crystal, space group, functional, remark, undoped thermopower S at 300 K with relaxation time inversely proportional to the DOS [uV/K], undoped thermopower S at 600 K with relaxation time inversely proportional to the DOS [uV/K], undoped thermopower S at 900 K with relaxation time inversely proportional to the DOS [uV/K]
Ge₂TeS, No. 11, r2SCAN + spin-orbit coupling, "The undoped crystal's own electrons and holes change the coefficient by 10 μV/K or more up to 10¹⁸ per cm³ at 600 K and up to 10¹⁹ at 900 K, and the second set's often at heavier doping and lower temperature too. Those values hang on the gap, and on giving electrons and holes the same relaxation time. r2SCAN usually makes a gap too narrow. HSE06 gives these bands a gap of 0.83 eV", 602, 207, 106